ordered Sc₀.₇₅Al₀.₂₅N in C2/m, monoclinic
functional: PET-OMat-S (machine-learned potential)
atomic volume: 11 Å³ per atom

WTe2, sheet
functional: r²SCAN
CBM depth below vacuum: 3.7 eV

rock-salt aluminium arsenide, neutral vacant As site, 54-atom cell
functional: r²SCAN
remark: doubtful
electronic DOS in a window of about ±0.4 eV centered on the Fermi energy: 0.242 states/eV per atom

SbAsI₆ in R3, rhombohedral, atomically thin sheet, 1 layer
functional: LDA
CBM depth below vacuum: 4.0 eV

magnesium metasilicate (MgSiO₃) in C2/m, monoclinic
functional: HSE06@PBE
calculated minimum vertical band gap: 6.616 eV
measured: MgSiO3 (enstatite, Pbca): band gap 8.8 eV (300 K, normal-incidence specular reflectance)

HfSSe in P2₁/m, monoclinic, atomically thin sheet, 1 layer
functional: r²SCAN
IP: 6.1 eV

Al₂NP in P3m1, trigonal, (112̄0) facet, 3.5 Å film
functional: HSE06
calculated minimum vertical band gap: 3.668 eV

Al2PAs in P3m1, neutral As interstitial, 36-atom cell, from the pure elements
functional: PBEsol
ΔEf: 2.9 eV

TiVO4 in P21/m
functional: PBEsol
largest local magnetic moment (spin contribution): 0.902 μB

PtNiAl₂ in I4/mmm, tetragonal, Ga-for-Pt substitution, 1 in 8
functional: PBEsol
substitution energy: 2.4 eV

Li₂FeNiO₄ in I4̄m2, tetragonal, neutral vacant Ni site, 32-atom cell
functional: PBEsol
average outward breathing displacement of the defect's nearest neighbours: 0.115 Å
max. displacement of host atoms: 0.132 Å

CdSiN2 in R3m, (11-20) surface, 4.7 Å film
functional: WC
calculated E_gap: 0.5 eV

LiSi₂N₃ in Cmc2₁, orthorhombic
functional: PET-OMAD-S (machine-learned potential)
ΔHf: -1.3 eV atom⁻¹

Ti2TaW3 in P3m1
functional: LDA
remark: doubtful: it includes the strain energy of another functional's geometry
ΔHf: -0.1 eV atom⁻¹

CoNiGeSi in Pmc2₁, orthorhombic, (010) facet, 17.7 Å film
functional: PBE
γ_surf: 1.9 J/m2

Ti₂GeO₆ in C2, monoclinic
functional: PBE+U
electron effective mass: 1.99 m₀

Cs2SnI6 in Fm-3m, neutral Cs vacancy, 36-atom cell, from the pure elements
functional: PBE
ΔEf: 4.1 eV

zinc(II) selenide (ZnSe), (110)-cut slab, about 8 Å thick, with Te for the outermost Se
functional: revTPSS
IP: 5.1 eV

ordered PtSe₀.₇₅S₁.₂₅, atomically thin sheet
functional: PBEsol
remark: doubtful
CBM depth below vacuum: 4.4 eV

Co₂SbAsS₂ in P2₁, monoclinic, (001) facet, 11.5 Å film
functional: PW91
IP: 4.8 eV

SiGe₁₁ in P3m1, trigonal, In-for-Si substitution, 1 in 4
functional: PBE
remark: doubtful: the moment doesn't fit the electron count, so bands are partly filled on this k-mesh
calculated energy gap between occupied and unoccupied states: 0.000 eV

silicon dioxide (SiO₂) in P2₁, monoclinic, (100) facet, 8.7 Å film
functional: HSE06@PBE
CBM depth below vacuum: 2.6 eV
measured: SiO2 (amorphous): electron affinity 0.9 eV (300 K, approximate)

3C-carborundum in F4̄3m, cubic, (110) facet, 9.3 Å film, hydrogen-capped
functional: HSE06@PBE
IP: 5.7 eV

VNiSi in F4̄3m, cubic
functional: MACE-MPA-0 (machine-learned potential)
lowest q = 0 optical phonon frequency ν_opt (minus sign if imaginary): 195.2 cm-1

NaBiSSe in R3m, rhombohedral
functional: AM05
remark: doubtful
harmonic mean of the directional hole effective masses: 0.798 m₀

rock-salt silver(I) chloride, (001) facet, 16.8 Å film
functional: HSE06@PBE
calculated minimum vertical band gap: 3.778 eV
measured: bulk AgCl (Fm-3m): smallest direct gap 5.15 eV (single crystal, direct transition at zone centre)

PtNiSi2 in Pmn21, Co substituting for Ni, 1 in 8
functional: r²SCAN
remark: doubtful: it includes the strain energy of another functional's geometry
substitution energy: -0.1 eV

TaWS2Se2 in Pm
functional: PBE
calculated E_gap: 0.0 eV

Sc2GaAlO6 in R3
functional: SevenNet-0+D3(BJ) (machine-learned potential)
compression modulus: 186 GPa

In2GaAs3 in P3m1, (11-20) surface, 8.4 Å film
functional: HSE06+D3(BJ)
CBM depth below vacuum: 3.7 eV

ZrTiC in R3m, rhombohedral, (112̄0) facet, 4.8 Å film
functional: PW91
remark: doubtful: it includes the strain energy of another functional's geometry
γ_surf: 2.6 J/m2

PbGeSSe in Pmn2₁, orthorhombic, (100) facet, 8.0 Å film
functional: PBEsol
γ_surf: 0.3 J/m2